First-principles data

DFT (LDA) gives BaCrSb2 [No. 139] (remark: doubtful: it includes the strain energy of another functional's geometry) an E_form of -0.30 eV per atom.
MACE-MPA-0 (machine-learned potential) predicts that YGe2TaO8 [I-4m2] has a V/N of 12.3 Å^3/atom.
DFT-PBEsol predicts that PbZrO2Se [No. 123] (external pressure of 2.5 GPa) has a computed energy gap of 0.87 eV.
DFT-PBEsol predicts that HfTa2NbN4 [No. 65] (remark: doubtful: it includes the strain energy of another functional's geometry) has an E_form of -1.33 eV per atom.
PET-MAD-S 1.6 (machine-learned potential) predicts that IrNi3Si8 [R-3m] (+2.4% biaxial strain in the (0001) plane) has a V/N of 13.9 Å^3/atom.
PBE+U gives Eu2IrRhGe2 [No. 26] a cell parameter a of 4.538 Å, a unit-cell parameter b of 7.247 Å and a cell length c of 7.504 Å.
DFT-PBE gives GaAlNAs [P3m1] a near-Fermi-level density of states (DOS, window half-width ≈ 0.2 eV) of 0.105 states/eV per atom.
DFT-PBEsol predicts that VCr3B3C [No. 38] has a V/N of 8.2 Å^3/atom.